First-principles data

A 2D slab of In6Se5S (Cm) (1L nanosheet) was studied in PBE0@PBE, where its calculated band gap equals 3.01 eV.